[rev-vdW-DF2//r²SCAN+rVV10] pristine (100) surface of TiN, reaction MoCl5 → MoCl4* + Cl* at a full inhibitor layer of CF3C2H4SH (bound by CF3C2H4SH → C3H4SF3* + ½ H2; 5.6 per nm²), less one molecule per cell,, surface cell area 1.78 nm² (remark: not checked against measurements; its electronic state is in doubt): activation energy Ea referenced to the adsorbed state = 1.58 eV
[transition-state theory on optB88-vdW//r²SCAN+rVV10] bare W(110), reaction [C5H14NSi]* + AlEt3 → Et* + [C5H14NSi]AlEt2* (AlEt3 = triethylaluminium) at a full inhibitor layer of (dimethylamino)trimethylsilane (bound by SiMe3(NMe2) → SiC5H14N* + ½ H2; 2.0 per nm²), 1.48 nm² cell, gas at 10 Pa (remark: not checked against measurements; the product can fall back, so it assumes a further step that takes 1 s; with estimated vibrations): lg(r_net / s⁻¹) per site, competing pathways excluded, T = 150 °C = -17.7